1. Au2Ga (Cmc2_1, orthorhombic): DFT (r2SCAN) magnetization M 0.0 Bohr magnetons per atom